compound & theory & remark & result \\
\hline
ScRh$_3$(100)/barium oxide (100) interface & r2SCAN+rVV10 & this method failed a lab check: work of separation & interface separation energy 1.96 J/m2 \\
cadmium chloride (0001)/Sb$_2$Te$_2$Se(0001) interface & r2SCAN+rVV10 & - & interface separation energy 0.195 J/m2; shortest distance across the interface 3.61 Å; interface dipole potential step ΔV -0.0125 eV \\